the gas-phase protolysis ScBr3 + CH3CH2OH → Sc(CH3CH2O)Br2 + HBr / collision-limit rate theory on CCSD(T)//ωB97X-D3(BJ) (remark: the same calculation in ωB97M-V missed its lab check on rates; no saddle was found, and the real rate may be far lower; the pair may be trapped as a complex) / upper-bound log₁₀[k∞(100 °C)/(cm³ molec⁻¹ s⁻¹)] -10.7 / upper-bound log₁₀[k∞(200 °C)/(cm³ molec⁻¹ s⁻¹)] -10.5 / upper-bound log₁₀[k∞(300 °C)/(cm³ molec⁻¹ s⁻¹)] -10.4 / upper-bound log₁₀[k∞(400 °C)/(cm³ molec⁻¹ s⁻¹)] -10.3
monoclinic ZrO2 (P2_1/c, No. 14), Ga(Zr)–Si(Zr) pair, charge 0, spin 1/2, about C1 symmetry, nucleus: Zr with 7 O at 2.06 to 2.22 Å, 2.22 Å from the atom with the most spin / DD-PBE0 on HSE06 geometries (remark: a lower, rearranged state exists; the isotropic part lacks core polarization) / Zr-91 spin-dipolar hyperfine constant A_dip (A∥ = A_iso + 2A_dip) 0.66 MHz
a-InGaO (In:Ga = 1:5), Ga atom (bonded to 5 O; 3.76 Å from the defect) at interstitial H (charge -1; as H on metal; nearest metals Ga at 1.7 Å, Ga at 1.8 Å, Ga at 2.7 Å, Ga at 3.2 Å and Ga at 3.2 Å) / r2SCAN (remark: such values missed their lab check; a learned potential made the glass; usually not the lowest form at this charge) / gallium-71 quadrupolar coupling C_Q 10.5 MHz / EFG asymmetry parameter η 0.31
third transition state in the aqueous cleavage of the B-O bond of B(OH)2-OSi(OH)3 (a cluster model of borosilicate glass) by acid hydrolysis with H3O⁺, 6 further explicit waters, etchant at 1 mol/L, associative path; at this point: B-O breaks and H transfer / ωB97M-V/SMD//B3LYP-D4 / Wiberg index of the scissile B–O bond to the leaving group 0.49 / partial charge on the central B from IAO population analysis 0.90 e / charge of the departing O atom in the intrinsic atomic orbital basis -0.78 e
amorphous phase of In-Ga-Zn-O with 3:2:1 cation stoichiometry, O atom (of a hydroxyl; neighbours Ga at 2.02 Å (which has 5 O), In at 2.16 Å (5 O), In at 2.27 Å (6 O); H at 0.996 Å; 1.0 Å from the defect) at an O vacancy holding two H (charge +2; as one H on metal and a hydroxyl; the missing O was bonded to 2 In, 1 Ga and 1 Zn; nearest metals Zn at 1.8 Å, Ga at 1.9 Å, In at 2.8 Å, In at 2.8 Å and In at 3.2 Å) / r2SCAN (remark: such values missed their lab check; a learned potential made the glass) / electric quadrupole coupling constant C_Q of the O-17 nucleus -4.54 MHz / EFG asymmetry parameter η 0.62
single adatom of Mg at a step of type A (square microfacet) on Ru(0001) / PBEsol (remark: the same calculation in r2SCAN+rVV10 missed its lab check on barriers) / diffusion barrier for hops on the terrace above the step 0.064 eV / migration barrier along the step bottom, by hopping 0.287 eV / energy barrier for an adatom at the upper step edge to hop down to the lower terrace 0.282 eV / ES barrier for descent by hopping, E_saddle(step) − E_saddle(terrace) 0.472 eV
hydroxylated monoclinic HfO2(-111) slab carrying 2.3 bridging and 2.3 terminal OH groups per square nanometer, band of the bend of OH bonded to two Hf (the higher in wavenumber of 2 such; 2 modes per cell) at the reacting site after the step O-H* + MoOCl4 → O-MoOCl3* + HCl, in-plane cell area of 1.3 nm² / PBEsol (remark: not checked against measurements; other bonds also changed, which the equation doesn't show; the product may have lower forms; rough, from few k-points) / IR intensity per cell summed over both in-plane directions 210 km/mol
SiO2 on the polar faces of 4H-SiC (model 3), C atom (bonded to 3 Si at 1.87 to 2.00 Å and 1 P at 1.90 Å; bonded to the added P; 1.3 Å into the 4H-SiC from the interface at the Si face (0001) of 4H-SiC) at a Si dangling bond (backed by three C) with P in place of the Si (charge 0; 0.5 Å into the 4H-SiC from the interface at the Si face (0001) of 4H-SiC) in a stack / PBEsol ΔSCF on HSE06 geometries (remark: atoms' shifts narrowly missed their lab check; one small model of the interface) / change in the same atom's C 1s binding energy on introducing the defect 0.31 eV / initial-state contribution to the C 1s core-level shift relative to the same atom without the defect 0.44 eV / screening part of the defect-induced C 1s core-level shift (same atom, with vs. without the defect) -0.13 eV
α-Ga2O3 (R-3c) doped with Ta on 3.12% of the Ga sites (1.3×10²¹ cm⁻³), periodic array of neutral dopants, at the undoped r2SCAN lattice, site symmetry 1 / r2SCAN (remark: not checked against measurements; another form is close in energy, and other methods may prefer it) / average linear lattice strain if the cell were allowed to relax 0.562 % / Δc/c upon cell relaxation 0.518 % / linear strain transverse to c on releasing the cell constraint 0.584 % / dopant lattice expansion coefficient β = (Δa/a)/N 4.34 Å³ / calculated band gap change due to dopant-induced lattice strain alone -0.190 eV
reaction Ni(CH2CHCH2)(Cp)* → Ni(cyclo[CCHCHCHCH])(CH2CHCH2)* + H* on Ni/Si-terminated NiSi(111) precovered with 1.7 CH2CHCH2 per nm², in-plane cell area 1.16 nm² / harmonic transition-state theory on RPBE//rev-vdW-DF2 (remark: the barrier may be far too high, as the path may not begin at the reactant's lowest pose; may be too fast, as any rise to the separated fragments isn't counted) / log10 kf(200 °C) in s⁻¹ 3.0 / log10 kf(300 °C) in s⁻¹ 4.7 / log10 kf(400 °C) in s⁻¹ 5.9 / log10(reaction probability per collision from the gas) at 300 °C, site blocking by the layer ignored -11.2
CHCC(O)CHCHCC* fragmentation step giving CCCHCHCO* + CHC* on an Rh(100) slab / r²SCAN+rVV10//rev-vdW-DF2 (remark: not checked against measurements) / ΔrE for separately adsorbed species -0.86 eV
a free-standing (001) film of 6 cation layers cut from antipolar orthorhombic (Pbca) Hf0.5Zr0.5O2, indexed on a 10.0 × 5.2 × 5.1 Å cell, Hf and Zr in alternate planes, at +3% biaxial strain, bare / r²SCAN+rVV10 (remark: not checked against measurements; it may have no barrier to the lower form; only metastable) / average bond length of 2-fold coordinated O at the surface with the higher vacuum level 1.97 Å / average Bader charge of O bonded to 2 cations at the surface with the higher vacuum level -1.22 e / average bond length of 3-fold coordinated O at the surface with the higher vacuum level 2.12 Å / average Bader charge of O bonded to 3 cations at the surface with the higher vacuum level -1.32 e / average bond length of 4-fold coordinated O at the surface with the higher vacuum level 2.28 Å / average Bader charge of O bonded to 4 cations at the surface with the higher vacuum level -1.39 e
amorphous Ga-Zn oxide (Ga:Zn = 1:1), O atom (bonded to 1 Ga and 3 Zn; 2.63 Å from the defect) at an O vacancy holding one H (charge +1; as H on metal; the missing O was bonded to 1 Ga and 3 Zn; nearest metals Zn at 1.9 Å, Zn at 1.9 Å, Ga at 2.0 Å, Zn at 2.4 Å and Zn at 3.7 Å) / r2SCAN (remark: not checked against measurements; a learned potential made the glass; without the cell's charged background, about 0.2 eV higher per unit of positive charge; with the core hole its sign may differ) / initial-state O 1s core-level binding energy shift relative to the O average in the defect-free film 0.66 eV / ΔEB(O 1s, initial state) with respect to the same site in the defect-free cell 0.57 eV
CF2 adsorbed on 4H-SiC(000-1), with one H on each top C atom, coverage 1.02 per nm², intact / r²SCAN+rVV10 (remark: at best metastable, as a reacted form is lower in r2SCAN+rVV10) / sum of the net atomic Bader charges over the adsorbate -0.03 e / E_vac(after adsorption) − E_vac(before adsorption) 0.07 eV
O vacancy close to the Si(001)/HfO2 interface, d = 2.7 Å from interface 1 (upper Si(001)/a-HfO2 interface) into amorphous HfO2 / HSE06 (remark: one site in one model; one charge is only metastable; this method missed its lab check) / (+1/0) charge transition level above the Si VBM 1.29 eV
hydroxylated α-Al2O3(0001), with 15.3 bridging OH per nm², C atom (in a molecule with no bond to the surface; bonded to 3 H and C; one of 12 alike) of intact adsorbed Hf(OtBu)4, coverage 0.73 per nm² / HSE06 ΔSCF on r²SCAN+rVV10 geometries (remark: its lab check passed, but had no case like this) / C 1s binding energy (referenced to the vacuum level of the adsorbate-free surface, calibrated to one measured line) 289.25 eV
V_Al near the a-Al2O3/a-InGaZnO4 interface, 1.8 angstroms inside the Al2O3 (amorphous) from interface 1 / TASK (remark: one site in one model; shallow levels aren't counted; includes a wider rearrangement of the stack) / stable charge state q at EF = EV (amorphous InGaZnO4) 0.00 e / defect charge state with the Fermi level at the conduction band edge of amorphous InGaZnO4 -3 e
uncovered (111) face of CoSi2 with a terminal silicon–cobalt–silicon trilayer, surface Co atom (bonded to 7 Si, and to Zr of the adsorbate; 0.6 Å below the adsorbate-free surface's top heavy atom; one of 3 alike) beside intact adsorbed ZrCp(NMe2)3, adsorbate coverage of 0.91 per nm² / RPBE ΔSCF on r²SCAN+rVV10 geometries (remark: its lab check passed, but had no case like this; partly dissociated, with a bond stretched by over 18%; its calibration, in a metal, may not carry over) / Co 2p3/2 binding energy (referenced to the Fermi level, calibrated to one measured line) 778.44 eV
Al(CH3)2BrCl* + ZrBr3* → Zr(CH3)Br3* + Al(CH3)BrCl* over Al-terminated ZrAl3(110) in the D0_23 structure / harmonic transition-state theory on optB88-vdW//rev-vdW-DF2 (remark: the same calculation in rev-vdW-DF2 missed its lab check on barriers; further bonds break past the saddle) / log10 of the forward rate coefficient in s⁻¹ per surface site at 200 °C, for unit coverages of the reactants -2.8 / log10 of the forward rate coefficient in s⁻¹ per surface site at 300 °C, for unit coverages of the reactants -0.2 / log10 of the forward rate coefficient in s⁻¹ per surface site at 400 °C, for unit coverages of the reactants 1.6 / common logarithm of the rate constant of the back reaction in s⁻¹ per site, at 300 °C and unit coverages -5.9
HfO2 on SiO2 (both amorphous), Hf atom (bonded to 6 O at 1.95 to 2.42 Å; bonded to the added O; 1.0 Å into the amorphous HfO2 from the interface) at interstitial O (charge +1; spin moment 1 μB; 0.6 Å into the amorphous HfO2 from the interface) in a stack / HSE06 (remark: one small model of the interface; a lower structure may be missing) / ground-state IAO charge of Hf 1.58 e
vacant Si site near the boundary between HfSiO4 and a Si(001) substrate, 4-fold Si-coordinated site in Si, 4.6 Å away from interface 1, where the upper Si(001) face meets HfSiO4 / TASK (remark: one site in one model; a nearby site is lower; a lower state of another sort isn't counted; not converged with the cell's size; the same calculation in HSE06 missed its lab check) / effective electron correlation energy, U_eff, of the defect in charge state +1 0.18 eV / effective electron correlation energy, U_eff, of the defect in charge state 0 0.82 eV / effective electron correlation energy, U_eff, of the defect in charge state -1 0.31 eV
stepped Al(100) surface with a single Sb adatom at a close-packed step / transition-state theory on RPBE with r²SCAN+rVV10's prefactor (remark: the same calculation in r2SCAN+rVV10 missed its lab check on barriers) / downhill hop rate across the step edge, per path, 25 °C 0.23 s⁻¹ / downhill hop rate across the step edge, per path, 100 °C 88 s⁻¹ / downhill hop rate across the step edge, per path, 250 °C 77000 s⁻¹ / downhill hop rate across the step edge, per path, 400 °C 3.3e+06 s⁻¹
interstitial O near the orthorhombic Hf0.5Zr0.5O2(100)/amorphous SiO2 interface, z = 1.0 Å into a-SiO2 (z = 0 at interface 2), nearest bonded atoms 1 O at q = +2, 1 Hf and 1 Si at q = -2 / HSE06 (remark: one site in one model; includes a wider rearrangement of the stack; the defect moves or rebonds away from this site; its depth differs with its charge; this method missed its lab check; includes rebonding) / 1D configuration coordinate offset ΔQ, charge states +2/-2 25.0 amu^½ Å
zincite (ZnO), Si(Zn)–Sn(Zn) pair, charge +2, Cs symmetry, local vibrational mode: the highest of 6, mainly a stretch of O-Si / r2SCAN / squared amplitude of the normalised mass-weighted eigenvector on one O atom at a distance of 1.62 Å from the defect Si 0.61 / fraction of the mode's kinetic energy localized on the defect's Si atom 0.37 / vibration angle of the defect's Si atom with respect to the c-axis 21 degrees